ordered Sb2Te0.75S2.25 (Pm) was studied in r2SCAN+D3(BJ), where its mean distance from S to its nearest neighbour equals 2.508 Å and its mean distance from Te to its nearest neighbour equals 2.873 Å.
Within DFT-PBEsol, YCuSnSe2S (Cc) is found to have a mean distance from S to its nearest neighbour of 2.285 Å and a mean distance from Se to its nearest neighbour of 2.443 Å.
Ba4Si2SeS7 (P1) was studied in DFT-r2SCAN, where its mean distance from S to its nearest neighbour equals 2.127 Å.
Within DFT-r2SCAN, Ba2SeS2 (Cmc2_1) is found to have a mean distance from S to its nearest neighbour of 2.722 Å.
Within DFT-r2SCAN, Bi4As2Se3S (Cm) is found to have a mean distance from S to its nearest neighbour of 2.545 Å and a mean distance from Se to its nearest neighbour of 2.726 Å.
YCuSnSeS2 (Cc) was studied in DFT-PBEsol, where its mean distance from S to its nearest neighbour equals 2.311 Å and its mean distance from Se to its nearest neighbour equals 2.453 Å.
BaSr2NiS4 (C2/c) was studied in DFT-PBEsol (remark: not the ground state), where its mean distance from S to its nearest neighbour equals 2.355 Å.